First-principles data

monoclinic La$_6$Ru$_2$Zn (C2/m, #12), (0 1 0) surface plane, 10.5 Å film / DFT (r2SCAN) / mean nearest-neighbour distance 2.741 angstrom / slab thickness between the outermost nuclei 8.176 angstrom / shortest interatomic distance 2.332 angstrom
MgVO3 (Cmcm), Mo substituting for V, 1 in 6 / GW (G0W0 from r²SCAN) (remark: doubtful) / theoretical widest band gap in the vicinity of the Fermi level 2.729 eV
tetragonal FeRh$_5$Ga$_4$ (P4/mmm, #123), (1 0 1) surface plane, 11.7 Å film / DFT (r2SCAN) / mean nearest-neighbour distance 2.523 angstrom / slab thickness between the outermost nuclei 10.93 angstrom / shortest interatomic distance 2.441 angstrom
Mg4Cu2Zn (R-3m), (0001) surface, 21.1 Å film / DFT-LDA (remark: doubtful: it includes the strain energy of another functional's geometry) / surface formation energy 0.96 J/m²
orthorhombic Cd$_5$SeTe$_4$ (Imm2, #44) / DFT (r2SCAN) / formation energy from the elements -0.60 eV/atom
monoclinic InGaSSe (Cm, #8), freestanding sheet, 1 layer / rev-vdW-DF2 / valence band maximum below the vacuum level 5.67 eV
rhombohedral In$_8$As$_3$Sb$_5$ (R3m, #160), neutral $\mathrm{V_{Sb}}$ center (site 4 of 5), 48-atom cell, from the pure elements / OFR2 (remark: doubtful: it includes the strain energy of another functional's geometry) / formation enthalpy 2.41 eV
orthorhombic V$_4$Pd (Fmmm, #69) / MEAM (force field) / bulk elastic modulus 170 GPa